DFT results

At the r2SCAN+rVV10 level, K2Pt3Sb (P-1) shows a volume per atom of 25.0 Å³/atom. According to HSE06, Pt3Sb4Th3 (R3m) has a computed direct gap Eg^dir of 0.88 eV.